CoYP [P63/mmc] | r²SCAN | volume per atom: 17 Å³ per atom
Sc8FeSn2 [Immm] | r²SCAN | elastic constant C44: 31.6 GPa | elastic constant C55: 50.4 GPa | elastic constant C66: 33.5 GPa